Relaxed structures from a DFT study of interstitial Pt in HfZrO4 (P21)

They can include metastable forms and reference structures, such as a clean host or a free molecule. Learned potentials proposed many of the starting structures, and made any amorphous part.

A periodic cell (Hf32O128PtZr32, charge -1, atomic moments summing to 0.9 μB), relaxed in r2SCAN:
193
Lattice="10.1016 -10.1551 -0.0009 -10.1016 -10.1551 0.0009 -10.097 0 -10.5312" pbc="T T T"
Hf -9.193 -15.042 -10.408
Hf -13.987 -10.159 -10.377
Hf -8.919 -10.116 -10.358
Hf -13.969 -15.222 -10.35
Hf -19.023 -10.104 -10.296
Hf -3.863 -10.118 -10.348
Hf -13.971 -5.108 -10.346
Hf -8.914 -5.056 -10.342
Pt -6.815 -15.837 -10.084
O -8.231 -18.206 -10.04
O -7.924 -1.892 -9.864
O -12.985 -11.946 -9.828
O -7.886 -11.876 -9.805
O -2.833 -11.908 -9.832
O -12.896 -6.89 -9.835
O -7.896 -6.867 -9.827
O -2.81 -6.87 -9.824
O -10.427 -13.858 -9.274
O -5.202 -13.852 -9.318
O -15.372 -8.861 -9.334
O -10.293 -8.848 -9.325
O -5.246 -8.841 -9.33
O -10.275 -3.781 -9.323
O -5.243 -3.787 -9.326
O -10.182 -16.459 -9.162
O -0.36 -8.901 -9.247
O -15.341 -11.412 -9.133
O -10.298 -11.365 -9.142
O -5.23 -11.363 -9.135
O -0.19 -11.415 -9.143
O -10.269 -6.316 -9.123
O -5.215 -6.324 -9.119
O -4.94 -16.35 -8.881
O -13.015 -14.54 -8.575
O -2.833 -14.451 -8.632
O -12.999 -9.47 -8.625
O -2.94 -9.465 -8.571
O -7.945 -9.417 -8.596
O -7.943 -4.383 -8.577
O -8.047 -14.402 -8.523
O -8.073 -19.956 -8.391
Zr -8.9 -17.868 -8.105
Zr -13.975 -12.687 -8.052
Zr -3.857 -12.659 -8.083
Zr -8.913 -7.578 -8.058
Zr -3.855 -7.593 -8.061
Zr -8.89 -2.487 -8.078
Zr -8.921 -12.62 -8.042
Zr -13.919 -7.638 -8.012
Zr -11.276 -15.209 -7.7
Zr -16.328 -10.192 -7.69
Zr -11.284 -10.127 -7.732
Zr -6.229 -10.115 -7.734
Zr -1.191 -10.148 -7.722
Zr -6.226 -5.056 -7.727
Zr -11.268 -5.026 -7.739
Zr -6.248 -15.21 -7.627
O -7.208 -17.128 -7.23
O -12.262 -11.976 -7.184
O -7.201 -11.951 -7.167
O -2.139 -11.991 -7.176
O -12.253 -6.872 -7.172
O -7.186 -6.905 -7.196
O -2.136 -6.897 -7.192
O -7.143 -1.922 -7.171
O -9.924 -8.862 -6.669
O -4.868 -8.865 -6.675
O -9.895 -3.785 -6.67
O -9.933 -13.922 -6.629
O -4.833 -13.943 -6.643
O -14.965 -8.887 -6.645
O 0.2 -8.863 -6.646
O -4.852 -3.803 -6.643
O -9.908 -16.473 -6.467
O -14.943 -11.421 -6.452
O -9.921 -11.39 -6.459
O -4.842 -11.402 -6.482
O 0.208 -11.407 -6.453
O -9.896 -6.327 -6.471
O -4.838 -6.337 -6.466
O -4.903 -16.498 -6.356
O -12.317 -9.383 -5.976
O -7.25 -9.402 -5.962
O -2.187 -9.387 -5.969
O -2.197 -4.332 -5.953
O -7.258 -14.471 -5.92
O -2.181 -14.498 -5.946
O 2.883 -9.449 -5.913
O -7.219 -4.366 -5.932
Hf -6.231 -17.789 -5.4
Hf -11.277 -12.676 -5.425
Hf -6.206 -12.678 -5.44
Hf -1.15 -12.694 -5.431
Hf -11.269 -7.588 -5.438
Hf -6.219 -7.607 -5.438
Hf -1.152 -7.592 -5.438
Hf -6.206 -2.554 -5.407
Hf -8.955 -15.215 -5.085
Hf -3.879 -15.228 -5.087
Hf 1.178 -10.152 -5.083
Hf -13.973 -10.148 -5.078
Hf -8.928 -10.139 -5.1
Hf -3.846 -10.15 -5.117
Hf -8.916 -5.07 -5.102
Hf -3.878 -5.075 -5.085
O -2.821 -11.954 -4.564
O 2.209 -11.973 -4.554
O -7.88 -11.925 -4.561
O -7.932 -6.902 -4.601
O -2.844 -6.866 -4.571
O 2.196 -6.866 -4.582
O -2.84 -17.021 -4.548
O -2.857 -1.799 -4.549
O -5.253 -13.965 -4.056
O -0.173 -13.956 -4.064
O -10.303 -8.872 -4.075
O -5.231 -8.901 -4.101
O -0.189 -8.871 -4.064
O 4.872 -8.873 -4.049
O -5.244 -3.817 -4.03
O -0.212 -3.788 -4.043
O -0.201 -16.488 -3.882
O -5.189 -11.458 -3.917
O -10.283 -11.411 -3.872
O -5.245 -6.348 -3.885
O -0.178 -6.329 -3.87
O -5.222 -16.499 -3.809
O -0.148 -11.42 -3.839
O 4.876 -11.419 -3.848
O -2.873 -9.464 -3.359
O -2.884 -19.598 -3.341
O -7.981 -14.56 -3.322
O 2.172 -14.576 -3.33
O -2.902 -14.521 -3.336
O -7.967 -9.469 -3.341
O 2.166 -9.419 -3.341
O -2.898 -4.373 -3.33
Zr -3.855 -17.751 -2.775
Zr -8.93 -12.693 -2.79
Zr -3.862 -12.695 -2.792
Zr 1.236 -12.689 -2.776
Zr -8.956 -7.609 -2.833
Zr -3.848 -7.618 -2.81
Zr 1.19 -7.584 -2.796
Zr -3.872 -2.541 -2.775
Zr -6.244 -10.267 -2.585
Zr -6.239 -15.207 -2.458
Zr -1.21 -15.214 -2.495
Zr -11.282 -10.152 -2.459
Zr -1.163 -10.128 -2.477
Zr 3.877 -10.106 -2.464
Zr -6.211 -5.14 -2.432
Zr -1.185 -5.065 -2.448
O -7.128 -12.173 -2.025
O -7.171 -7.057 -2.043
O -2.092 -6.947 -1.962
O -2.142 -17.048 -1.913
O -2.161 -11.962 -1.932
O 2.903 -11.888 -1.923
O 2.905 -6.913 -1.931
O -2.148 -1.834 -1.92
O -4.882 -8.985 -1.483
O -4.846 -13.981 -1.393
O 0.073 -13.886 -1.432
O -9.946 -8.867 -1.419
O 0.196 -8.866 -1.406
O 5.242 -8.867 -1.392
O -4.93 -3.819 -1.378
O 0.185 -3.793 -1.386
O -4.697 -6.417 -1.282
O -4.842 -16.497 -1.178
O 0.21 -16.442 -1.223
O -4.82 -11.466 -1.228
O -9.888 -11.397 -1.2
O 0.209 -11.394 -1.192
O 5.272 -11.405 -1.199
O 0.219 -6.321 -1.195
O 2.622 -14.197 -0.816
O -7.163 -9.856 -0.774
O -2.201 -14.479 -0.685
O -2.2 -9.426 -0.702
O 2.862 -9.387 -0.69
O 7.897 -9.389 -0.705
O 2.88 -4.38 -0.671
O -2.206 -4.329 -0.702
Hf -6.356 -7.98 -0.339
Hf -1.138 -17.767 -0.166
Hf -6.226 -12.692 -0.185
Hf -1.223 -12.607 -0.184
Hf 3.891 -12.603 -0.158
Hf -1.157 -7.602 -0.177
Hf 3.88 -7.589 -0.163
Hf -1.159 -2.518 -0.157

A periodic cell (Hf32O128PtZr32, charge +1, atomic moments summing to 0.9 μB), relaxed in r2SCAN:
193
Lattice="10.1016 -10.1551 -0.0009 -10.1016 -10.1551 0.0009 -10.097 0 -10.5312" pbc="T T T"
Hf -13.989 -15.23 -10.351
Hf -9.162 -15.191 -10.354
Hf -13.971 -10.175 -10.372
Hf -8.918 -10.157 -10.351
Hf -13.872 -5.137 -10.371
Hf -8.925 -5.074 -10.351
Hf -19.055 -10.163 -10.344
Hf -3.865 -10.129 -10.346
Pt -6.498 -15.531 -10.05
O -7.959 -17.202 -9.898
O -12.97 -11.955 -9.823
O -7.878 -11.939 -9.801
O -2.83 -11.922 -9.821
O -12.904 -6.891 -9.818
O -7.901 -6.878 -9.824
O -2.859 -6.886 -9.832
O -7.904 -1.802 -9.833
O -5.171 -13.87 -9.381
O -15.328 -8.849 -9.368
O -10.386 -13.929 -9.302
O -10.292 -8.884 -9.326
O -5.242 -8.869 -9.323
O -0.206 -8.88 -9.318
O -10.291 -3.796 -9.328
O -5.252 -3.794 -9.32
O -10.314 -16.49 -9.128
O -15.338 -11.407 -9.126
O -10.283 -11.417 -9.131
O -5.222 -11.392 -9.137
O -0.176 -11.418 -9.128
O -10.277 -6.34 -9.121
O -5.238 -6.337 -9.12
O -5.072 -16.405 -8.903
O -7.945 -19.616 -8.61
O -13.021 -14.54 -8.584
O -2.85 -14.493 -8.626
O -12.994 -9.467 -8.609
O -7.942 -9.444 -8.601
O -2.885 -9.436 -8.606
O -7.947 -4.37 -8.597
O -8.083 -14.548 -8.478
Zr -8.932 -17.772 -8.054
Zr -3.843 -12.677 -8.068
Zr -8.915 -7.605 -8.059
Zr -3.872 -7.598 -8.06
Zr -8.911 -2.531 -8.06
Zr -13.98 -12.685 -8.049
Zr -8.916 -12.677 -8.036
Zr -13.924 -7.658 -8.012
Zr -11.315 -15.212 -7.693
Zr -16.341 -10.152 -7.732
Zr -11.274 -10.152 -7.731
Zr -6.233 -10.142 -7.733
Zr -1.182 -10.149 -7.73
Zr -11.268 -5.057 -7.726
Zr -6.236 -5.068 -7.729
Zr -6.276 -15.233 -7.471
O -7.222 -17.072 -7.151
O -12.26 -11.986 -7.182
O -7.196 -11.999 -7.17
O -2.147 -11.986 -7.181
O -12.263 -6.889 -7.167
O -7.205 -6.912 -7.188
O -2.157 -6.905 -7.179
O -7.204 -1.832 -7.184
O -14.983 -8.89 -6.665
O -9.924 -8.881 -6.663
O -4.866 -8.885 -6.679
O 0.191 -8.886 -6.669
O -9.913 -3.803 -6.662
O -4.873 -3.805 -6.663
O -4.846 -13.955 -6.622
O -9.943 -13.946 -6.625
O -9.91 -16.496 -6.462
O -14.955 -11.423 -6.462
O -9.906 -11.414 -6.462
O -4.843 -11.418 -6.475
O 0.198 -11.422 -6.46
O -9.904 -6.343 -6.462
O -4.852 -6.346 -6.47
O -4.894 -16.514 -6.338
O -2.193 -14.497 -5.952
O -12.318 -9.397 -5.975
O -7.251 -9.422 -5.969
O -2.19 -9.412 -5.973
O 2.849 -9.435 -5.959
O -7.253 -4.334 -5.963
O -2.211 -4.328 -5.951
O -7.278 -14.451 -5.863
Hf -6.241 -17.807 -5.376
Hf -11.276 -12.681 -5.429
Hf -6.203 -12.659 -5.404
Hf -1.166 -12.699 -5.425
Hf -11.272 -7.609 -5.428
Hf -6.223 -7.626 -5.444
Hf -1.164 -7.622 -5.438
Hf -6.226 -2.537 -5.432
Hf -8.977 -15.231 -5.06
Hf -3.864 -15.232 -5.059
Hf -13.973 -10.168 -5.087
Hf -3.854 -10.162 -5.113
Hf 1.173 -10.166 -5.088
Hf -8.931 -10.15 -5.098
Hf -8.924 -5.079 -5.099
Hf -3.884 -5.08 -5.104
O -2.844 -11.971 -4.562
O 2.197 -11.964 -4.553
O -7.907 -6.882 -4.58
O -2.838 -6.875 -4.573
O 2.197 -6.864 -4.552
O -2.857 -1.804 -4.559
O -2.835 -17.023 -4.54
O -7.882 -11.925 -4.54
O -0.187 -13.965 -4.056
O -10.302 -8.882 -4.065
O -5.232 -8.904 -4.097
O -0.188 -8.886 -4.064
O 4.869 -8.896 -4.056
O -5.248 -3.818 -4.079
O -5.258 -13.965 -4.042
O -0.223 -3.801 -4.043
O -0.184 -16.5 -3.861
O -10.284 -11.423 -3.866
O -5.21 -11.443 -3.882
O 4.866 -11.433 -3.856
O -5.23 -6.36 -3.893
O -0.183 -6.345 -3.867
O -5.23 -16.512 -3.806
O -0.172 -11.43 -3.847
O -2.868 -9.474 -3.363
O -7.95 -9.441 -3.357
O 2.173 -9.428 -3.352
O -2.888 -19.61 -3.341
O -7.982 -14.548 -3.307
O -2.903 -14.522 -3.323
O 2.175 -14.534 -3.346
O -2.907 -4.39 -3.332
Zr -3.868 -17.766 -2.777
Zr -8.93 -12.699 -2.788
Zr -3.87 -12.697 -2.78
Zr 1.192 -12.694 -2.787
Zr -8.938 -7.618 -2.818
Zr -3.822 -7.633 -2.835
Zr 1.187 -7.605 -2.79
Zr -3.866 -2.546 -2.796
Zr -6.245 -15.229 -2.452
Zr -1.21 -15.231 -2.478
Zr -11.287 -10.155 -2.47
Zr -6.256 -10.225 -2.54
Zr -1.168 -10.147 -2.467
Zr 3.874 -10.125 -2.473
Zr -6.207 -5.113 -2.53
Zr -1.18 -5.077 -2.47
O -7.187 -6.949 -1.996
O -2.162 -17.067 -1.914
O -7.197 -12.045 -1.943
O -2.168 -11.974 -1.917
O 2.891 -11.938 -1.924
O -2.1 -6.94 -1.942
O 2.894 -6.925 -1.914
O -2.155 -1.839 -1.923
O -4.879 -8.98 -1.482
O -4.872 -13.975 -1.391
O 0.108 -13.952 -1.398
O -9.921 -8.883 -1.399
O 0.198 -8.891 -1.397
O 5.237 -8.879 -1.392
O -4.947 -3.815 -1.438
O 0.176 -3.806 -1.391
O -4.694 -6.467 -1.28
O -4.861 -16.502 -1.178
O 0.167 -16.493 -1.203
O -4.86 -11.454 -1.201
O -9.906 -11.422 -1.197
O 0.202 -11.427 -1.194
O 5.274 -11.403 -1.209
O 0.213 -6.339 -1.198
O 2.611 -14.327 -0.782
O -7.273 -9.519 -0.76
O -2.219 -14.493 -0.689
O -2.204 -9.42 -0.703
O 2.863 -9.428 -0.689
O 7.905 -9.415 -0.704
O 2.852 -4.35 -0.68
O -2.2 -4.316 -0.722
Hf -6.218 -7.824 -0.351
Hf -1.2 -17.789 -0.167
Hf -6.23 -12.703 -0.163
Hf -1.209 -12.66 -0.176
Hf 3.902 -12.58 -0.196
Hf -1.143 -7.626 -0.177
Hf 3.874 -7.612 -0.158
Hf -1.168 -2.527 -0.164

A periodic cell (Hf32O128PtZr32, charge +3, atomic moments summing to 0.9 μB), relaxed in r2SCAN:
193
Lattice="10.1016 -10.1551 -0.0009 -10.1016 -10.1551 0.0009 -10.097 0 -10.5312" pbc="T T T"
Hf -9.2 -15.193 -10.383
Hf -13.96 -10.175 -10.371
Hf -8.913 -10.156 -10.354
Hf -13.763 -5.153 -10.356
Hf -13.981 -15.228 -10.342
Hf -19.069 -10.177 -10.346
Hf -3.858 -10.138 -10.346
Hf -8.917 -5.077 -10.348
O -7.823 -16.967 -9.928
Pt -6.436 -15.482 -9.921
O -7.886 -11.962 -9.806
O -12.956 -11.939 -9.819
O -2.831 -11.94 -9.819
O -12.894 -6.89 -9.777
O -7.902 -6.885 -9.819
O -2.844 -6.881 -9.814
O -7.894 -1.782 -9.82
O -5.21 -13.952 -9.504
O -15.307 -8.829 -9.372
O -10.347 -13.925 -9.284
O -10.29 -8.887 -9.324
O -5.239 -8.892 -9.318
O -0.184 -8.87 -9.311
O -10.29 -3.796 -9.324
O -5.243 -3.791 -9.314
O -10.268 -16.499 -9.12
O -15.331 -11.396 -9.127
O -10.273 -11.413 -9.127
O -5.22 -11.444 -9.145
O -0.171 -11.411 -9.127
O -10.275 -6.344 -9.111
O -5.228 -6.344 -9.102
O -5.063 -16.371 -8.806
O -7.891 -19.511 -8.674
O -7.964 -14.623 -8.553
O -13.002 -14.527 -8.582
O -2.855 -14.485 -8.619
O -12.984 -9.461 -8.608
O -7.941 -9.461 -8.602
O -2.877 -9.44 -8.61
O -7.943 -4.371 -8.593
Zr -3.816 -12.679 -8.055
Zr -8.904 -7.61 -8.054
Zr -3.869 -7.602 -8.05
Zr -8.905 -2.541 -8.056
Zr -8.944 -17.774 -8.016
Zr -13.978 -12.681 -8.045
Zr -8.916 -12.643 -8.038
Zr -13.908 -7.685 -7.979
Zr -11.315 -15.219 -7.69
Zr -16.34 -10.151 -7.734
Zr -6.225 -10.152 -7.738
Zr -11.268 -10.148 -7.726
Zr -1.18 -10.143 -7.73
Zr -11.25 -5.06 -7.71
Zr -6.231 -5.071 -7.721
Zr -6.254 -15.286 -7.327
O -12.247 -11.983 -7.181
O -7.189 -12.017 -7.173
O -2.162 -11.975 -7.178
O -7.202 -6.914 -7.182
O -2.154 -6.905 -7.17
O -7.207 -1.815 -7.186
O -7.234 -17.096 -7.115
O -12.273 -6.869 -7.145
O -9.896 -13.964 -6.658
O -14.992 -8.899 -6.661
O -9.922 -8.881 -6.658
O -4.858 -8.893 -6.683
O 0.204 -8.882 -6.672
O -9.911 -3.802 -6.654
O -4.862 -3.809 -6.667
O -4.833 -13.964 -6.62
O -14.949 -11.426 -6.466
O -9.883 -11.419 -6.478
O -4.836 -11.422 -6.48
O 0.189 -11.419 -6.463
O -9.9 -6.339 -6.455
O -9.908 -16.506 -6.444
O -4.856 -6.352 -6.44
O -4.908 -16.537 -6.26
O -12.325 -9.382 -5.984
O -7.245 -9.424 -5.983
O -2.178 -9.412 -5.975
O 2.842 -9.45 -5.967
O -7.256 -4.323 -5.961
O -2.19 -14.488 -5.95
O -2.186 -4.333 -5.946
O -7.294 -14.432 -5.837
Hf -11.266 -12.681 -5.437
Hf -1.168 -12.696 -5.418
Hf -6.189 -12.648 -5.394
Hf -11.267 -7.607 -5.417
Hf -6.225 -7.638 -5.443
Hf -1.168 -7.627 -5.423
Hf -6.22 -2.535 -5.437
Hf -6.256 -17.85 -5.331
Hf -13.96 -10.18 -5.085
Hf -3.849 -10.159 -5.122
Hf 1.171 -10.172 -5.086
Hf -8.925 -10.147 -5.1
Hf -8.92 -5.072 -5.096
Hf -3.866 -5.085 -5.101
Hf -8.985 -15.24 -5.038
Hf -3.837 -15.239 -5.025
O -2.835 -11.956 -4.553
O 2.195 -11.96 -4.555
O -7.878 -6.85 -4.564
O -2.833 -6.887 -4.556
O -2.842 -1.807 -4.565
O -2.817 -17.014 -4.515
O -7.858 -11.905 -4.533
O 2.197 -6.86 -4.534
O -0.189 -13.958 -4.051
O -10.297 -8.882 -4.065
O -5.227 -8.91 -4.106
O -0.183 -8.887 -4.059
O -5.246 -3.835 -4.105
O -5.251 -13.968 -4.038
O 4.88 -8.915 -4.044
O -0.216 -3.8 -4.05
O -0.17 -16.497 -3.858
O -10.271 -11.424 -3.879
O -5.197 -11.442 -3.888
O -0.18 -11.422 -3.855
O 4.867 -11.446 -3.861
O -5.221 -16.523 -3.763
O -5.194 -6.369 -3.834
O -0.195 -6.35 -3.845
O -7.939 -9.423 -3.373
O -2.865 -9.438 -3.366
O 2.187 -9.419 -3.36
O -2.88 -19.615 -3.342
O -7.981 -14.552 -3.297
O -2.892 -14.512 -3.307
O 2.165 -14.51 -3.322
O -2.9 -4.385 -3.332
Zr -3.863 -17.772 -2.757
Zr -8.915 -12.702 -2.79
Zr -3.866 -12.691 -2.771
Zr 1.174 -12.673 -2.805
Zr -8.932 -7.618 -2.819
Zr -3.816 -7.647 -2.821
Zr 1.195 -7.605 -2.778
Zr -3.863 -2.554 -2.801
Zr -6.257 -10.233 -2.567
Zr -6.225 -5.101 -2.568
Zr -1.205 -15.237 -2.477
Zr -11.281 -10.162 -2.481
Zr -1.167 -10.145 -2.464
Zr 3.883 -10.128 -2.477
Zr -1.167 -5.057 -2.473
Zr -6.238 -15.229 -2.436
O -7.205 -6.938 -1.972
O -2.162 -17.062 -1.902
O -7.184 -12.048 -1.945
O -2.164 -11.965 -1.906
O 2.883 -11.953 -1.926
O -2.199 -6.856 -1.867
O 2.891 -6.925 -1.894
O -2.15 -1.84 -1.924
O -4.897 -8.947 -1.493
O -4.986 -3.801 -1.483
O -4.858 -13.969 -1.381
O 0.137 -13.952 -1.396
O -9.913 -8.889 -1.396
O 0.19 -8.885 -1.392
O 5.238 -8.881 -1.384
O 0.188 -3.802 -1.389
O -4.86 -16.502 -1.151
O 0.16 -16.509 -1.195
O -9.895 -11.424 -1.206
O -4.857 -11.434 -1.205
O 0.198 -11.421 -1.197
O 5.283 -11.393 -1.221
O 0.192 -6.34 -1.195
O -4.882 -6.389 -1.078
O -7.29 -9.535 -0.783
O -2.19 -14.496 -0.673
O 2.653 -14.41 -0.709
O -2.217 -9.388 -0.717
O 2.869 -9.445 -0.692
O 7.909 -9.423 -0.703
O -2.173 -4.29 -0.722
O 2.858 -4.343 -0.667
Hf -6.26 -7.887 -0.339
Hf -1.214 -17.805 -0.168
Hf -6.223 -12.698 -0.159
Hf -1.205 -12.659 -0.171
Hf 3.9 -12.548 -0.232
Hf -1.13 -7.626 -0.161
Hf -1.15 -2.513 -0.166
Hf 3.879 -7.617 -0.147

A periodic cell (Hf32O128PtZr32, charge +4), relaxed in r2SCAN with forces of up to 0.10 eV/Å left:
193
Lattice="10.1016 -10.1551 -0.0009 -10.1016 -10.1551 0.0009 -10.097 0 -10.5312" pbc="T T T"
Hf -3.886 -10.21 -10.48
Hf -13.946 -15.282 -10.439
Hf -8.899 -15.253 -10.378
Hf -19.033 -10.17 -10.392
Hf -8.975 -10.179 -10.363
Hf -14.008 -10.132 -10.386
Hf -8.927 -5.038 -10.37
Hf -13.97 -5.069 -10.327
O -2.903 -12.025 -9.888
O -7.886 -17.025 -9.795
O -12.927 -11.899 -9.846
O -7.896 -11.936 -9.817
O -12.911 -6.85 -9.772
O -2.812 -6.941 -9.816
O -7.902 -1.793 -9.845
O -7.658 -6.686 -9.671
O -15.211 -13.954 -9.467
O -5.166 -8.809 -9.391
O -10.252 -13.953 -9.349
O -5.266 -13.941 -9.309
O -15.353 -8.873 -9.319
O -10.307 -8.891 -9.331
O -0.217 -8.895 -9.33
O -10.308 -3.804 -9.328
O -15.374 -11.388 -9.164
O -5.251 -11.375 -9.168
O -0.199 -11.43 -9.154
O -10.232 -16.521 -9.117
O -5.218 -16.492 -9.055
O -10.278 -11.427 -9.122
O -10.207 -6.35 -9.124
O -2.839 -9.666 -8.731
O -7.905 -9.376 -8.682
O -7.969 -4.253 -8.658
O -7.966 -19.621 -8.615
O -7.978 -14.539 -8.571
O -2.901 -14.506 -8.576
O -12.793 -14.437 -8.621
O -13.011 -9.47 -8.628
O -4.842 -6.196 -8.618
Zr -13.991 -12.533 -8.157
Zr -8.859 -17.805 -8.057
Zr -8.88 -12.66 -8.067
Zr -3.875 -12.664 -8.075
Zr -3.67 -7.997 -8.093
Zr -8.94 -2.493 -8.071
Zr -13.965 -7.607 -8.038
Zr -8.956 -7.632 -8.04
Zr -10.983 -15.194 -7.789
Zr -6.262 -10.143 -7.757
Zr -6.225 -15.211 -7.713
Zr -11.312 -10.154 -7.734
Zr -1.103 -10.198 -7.73
Zr -16.353 -10.133 -7.722
Zr -6.514 -5.167 -7.745
Zr -11.295 -5.071 -7.735
O -7.209 -17.058 -7.166
O -12.278 -11.991 -7.168
O -2.158 -11.965 -7.184
O -7.205 -11.948 -7.185
O -12.248 -6.911 -7.175
O -2.238 -6.709 -7.227
Pt -3.677 -5.278 -7.239
O -7.229 -1.803 -7.171
O -7.253 -6.936 -7.099
O -4.97 -3.789 -6.941
O -4.867 -13.935 -6.661
O -14.978 -8.893 -6.666
O -9.926 -8.893 -6.679
O -4.953 -8.818 -6.704
O -9.926 -3.802 -6.68
O -9.92 -13.922 -6.621
O 0.154 -8.872 -6.647
O -9.915 -16.492 -6.46
O -14.962 -11.449 -6.495
O -9.919 -11.411 -6.466
O -4.856 -11.377 -6.494
O 0.183 -11.412 -6.47
O -4.864 -16.492 -6.423
O -9.897 -6.353 -6.445
O -2.358 -9.187 -6.179
O -4.998 -6.19 -6.051
O -7.261 -14.463 -5.959
O -2.198 -14.499 -5.962
O -12.31 -9.413 -5.981
O -7.282 -9.413 -5.98
O 2.823 -9.386 -5.985
O -2.36 -4.432 -5.955
O -7.294 -4.312 -5.993
Hf -6.221 -17.768 -5.42
Hf -6.207 -12.681 -5.431
Hf -1.189 -12.723 -5.439
Hf -11.269 -12.631 -5.409
Hf -11.29 -7.616 -5.426
Hf -1.129 -7.609 -5.392
Hf -6.259 -2.549 -5.442
Hf -6.287 -7.696 -5.344
Hf -8.892 -15.223 -5.058
Hf -3.872 -15.232 -5.08
Hf -13.985 -10.161 -5.118
Hf -8.947 -10.155 -5.097
Hf -3.88 -10.154 -5.109
Hf 1.178 -10.161 -5.101
Hf -8.958 -5.076 -5.072
O -7.9 -11.937 -4.562
O -2.836 -11.913 -4.586
O 2.228 -11.93 -4.562
Hf -3.841 -5.211 -4.606
O -2.854 -1.796 -4.554
O -2.847 -17.032 -4.547
O 2.209 -6.86 -4.548
O -7.864 -6.82 -4.495
O -2.783 -6.936 -4.441
O -5.258 -13.972 -4.075
O -0.193 -13.962 -4.065
O -10.297 -8.885 -4.07
O -5.215 -8.908 -4.062
O -0.233 -8.895 -4.088
O 4.838 -8.908 -4.095
O -0.227 -3.814 -4.08
O -5.26 -3.831 -4.048
O -10.3 -11.428 -3.888
O -5.232 -11.428 -3.889
O -0.164 -11.43 -3.87
O 4.856 -11.443 -3.904
O -5.21 -16.519 -3.793
O -0.181 -16.502 -3.845
O -0.17 -6.354 -3.845
O -5.135 -6.416 -3.549
O -2.9 -19.6 -3.378
O -2.869 -14.487 -3.357
O -2.86 -9.498 -3.394
O -7.923 -9.403 -3.377
O 2.124 -9.444 -3.366
O -7.958 -14.518 -3.332
O 2.166 -14.508 -3.341
O -2.804 -4.272 -3.204
Zr -3.858 -17.81 -2.794
Zr -8.918 -12.677 -2.81
Zr -3.878 -12.688 -2.811
Zr 1.178 -12.701 -2.796
Zr -8.927 -7.607 -2.774
Zr 1.162 -7.629 -2.797
Zr -3.889 -2.494 -2.773
Zr -3.787 -7.747 -2.624
Zr -6.249 -15.24 -2.461
Zr -1.188 -15.221 -2.476
Zr -11.294 -10.151 -2.484
Zr -6.269 -10.181 -2.477
Zr -1.175 -10.187 -2.474
Zr 3.829 -10.195 -2.549
Zr -6.28 -5.085 -2.383
Zr -1.107 -5.069 -2.401
O -2.222 -16.997 -1.892
O -7.215 -11.989 -1.937
O -2.159 -11.984 -1.918
O 2.877 -12.008 -1.925
O -2.133 -6.853 -1.874
O 2.842 -6.926 -1.916
O -2.19 -1.787 -1.904
O -7.26 -6.872 -1.849
O -4.852 -14.019 -1.474
O 5.172 -8.94 -1.472
O 0.177 -13.968 -1.406
O -9.941 -8.893 -1.418
O -4.934 -8.937 -1.386
O 0.147 -8.901 -1.403
O -4.864 -3.823 -1.385
O 0.211 -3.799 -1.388
O 5.211 -11.447 -1.25
O 0.174 -16.503 -1.19
O -4.849 -11.457 -1.212
O -9.92 -11.425 -1.227
O 0.185 -11.433 -1.199
O 0.24 -6.36 -1.165
O -4.856 -6.387 -1.054
O 5.147 -6.399 -1.041
O 2.782 -9.45 -0.759
O 7.858 -9.376 -0.767
O -2.301 -9.307 -0.784
O -2.202 -14.469 -0.68
O 2.845 -14.472 -0.66
O -7.288 -9.411 -0.719
O -2.164 -4.36 -0.657
O 2.845 -4.318 -0.716
Hf -1.169 -17.79 -0.195
Hf -6.228 -12.717 -0.187
Hf -1.169 -12.69 -0.186
Hf 3.876 -12.691 -0.161
Hf 3.755 -7.751 -0.249
Hf -1.181 -7.603 -0.15
Hf -1.195 -2.553 -0.171
Hf -6.238 -7.622 -0.13
